ωB97X-D3(BJ) run on transition state of the gas-phase reaction CoCp(CO) + Si(OOH)(OSiH3)3 → CoH(OOSi(OSiH3)3)Cp(CO), singlet path; second reactant: a molecular model of a hydroperoxide; surface modeled: silica finished: magnitude of the imaginary vibrational frequency = 1185 cm-1, Σq_Hirshfeld (atoms of reactant 1) = 0.15 e
B3LYP-D4/C-PCM run on first transition state of Ga-O bond breaking in the aqueous etching of Ga₂O₃ by H₃PO₄ (modeled with the GaF₂(H₂O)-OGa(OH)₂(H₂O) cluster), 3 further explicit waters, etchant at 1 mol/L, a path on which the metal first binds the new group; at this point: Ga-O forms finished: magnitude of the imaginary vibrational frequency = 71 cm-1, bond angle between the attacking and departing groups = 86 deg
ωB97X-D3(BJ) run on first-order saddle point on the gas-phase ligand-exchange pathway from Ga(C₂H₅)₃ + SiCl(CH₃)₃ to Ga(C₂H₅)₂Cl + Si(CH₂CH₃)(CH₃)₃, on the singlet potential energy surface finished: magnitude of the imaginary vibrational frequency = 156 cm-1, additional inter-reactant H–Si bond distance = 2.10 Å, H-Si Mayer bond order (extra bond between the reactants) = 0.13, Σq_Hirshfeld (atoms of reactant 1) = -0.05 e
ωB97X-D3(BJ) run on the transition state of the gas-phase oxidative addition Ru(C2H5)Cp(CO) + PH3 → RuH(C2H5)(PH2)Cp(CO), singlet path finished: magnitude of the imaginary vibrational frequency = 628 cm-1, Σq_Hirshfeld (atoms of reactant 1) = -0.06 e
ωB97X-D3(BJ) run on activated complex in the gas-phase protolytic reaction between SiCl(NH₂)₃ and NH₃ that yields Si(NH₂)₄ and HCl, spin multiplicity 1, reaction step 2/2 finished: magnitude of the imaginary vibrational frequency = 250 cm-1, Σq_Hirshfeld (atoms of reactant 1) = -0.15 e
ωB97X-D3(BJ) run on transition state of the gas-phase silylation Pt(CH3)2(cod) + SiHCl3 → Pt(SiCl3)(CH3)(cod) + CH4, singlet path, step 1 of 2; cod: 1,5-cyclooctadiene finished: magnitude of the imaginary vibrational frequency = 121 cm-1, additional inter-reactant Pt–H bond distance = 1.81 Å, Pt-H Mayer bond order (extra bond between the reactants) = 0.19, Σq_Hirshfeld (atoms of reactant 1) = 0.07 e
ωB97X-D3(BJ) run on transition state of the gas-phase ligand exchange Co(Me-amd)2 + Al(CH3)3 → Co(Me-amd)(CH3) + Al(Me-amd)(CH3)2, quartet path, step 1 of 2; Me-amd: N,N'-dimethylacetamidinate finished: magnitude of the imaginary vibrational frequency = 98 cm-1, additional inter-reactant Co–Al bond distance = 2.62 Å, Co-Al Mayer bond order (extra bond between the reactants) = 0.16, additional inter-reactant Co–C bond distance = 2.65 Å, Co-C Mayer bond order (extra bond between the reactants) = 0.17, Σq_Hirshfeld (atoms of reactant 1) = 0.22 e
ωB97X-D3(BJ) run on first-order saddle point on the gas-phase ligand-exchange pathway from W(CH₃)₆ + GeH₄ to WH(CH₃)₅ + GeH₃CH₃, on the singlet potential energy surface finished: magnitude of the imaginary vibrational frequency = 215 cm-1, additional inter-reactant W–Ge bond distance = 2.99 Å, W-Ge Mayer bond order (extra bond between the reactants) = 0.28, Σq_Hirshfeld (atoms of reactant 1) = -0.01 e
ωB97X-D3(BJ) run on activated complex in the gas-phase protolytic reaction between IrCl₃ and HCOOH that yields Ir(HCOO)Cl₂ and HCl, S = 1 pathway finished: magnitude of the imaginary vibrational frequency = 131 cm-1, Σq_Hirshfeld (atoms of reactant 1) = 0.08 e, net spin population (α − β) on the first reactant moiety = 1.87
ωB97X-D3(BJ) run on transition state of the gas-phase reaction MoO2(acac)2 + cyclo[NHSiH2NHSiH2] → MoO(cyclo[NSiH2NHSiH2])(acac)2(OH), singlet path; second reactant: a molecular model of a silazane ring of two Si; surface modeled: silicon nitride; acac: acetylacetonate finished: magnitude of the imaginary vibrational frequency = 1505 cm-1, Σq_Hirshfeld (atoms of reactant 1) = 0.08 e
ωB97X-D3(BJ) run on transition state of the gas-phase oxidative addition Ru(cod)(CO)2 + SiH2Cl2 → Ru(SiH2Cl)(cod)Cl(CO)2, singlet path; cod: 1,5-cyclooctadiene finished: magnitude of the imaginary vibrational frequency = 112 cm-1, Σq_Hirshfeld (atoms of reactant 1) = 0.21 e
ωB97X-D3(BJ) run on transition state of the gas-phase protolysis Pt(acac)2 + H2O2 → Pt(acac)(OOH) + Hacac, singlet path; Hacac: acetylacetone (enol), acac: acetylacetonate finished: magnitude of the imaginary vibrational frequency = 223 cm-1, Σq_Hirshfeld (atoms of reactant 1) = 0.00 e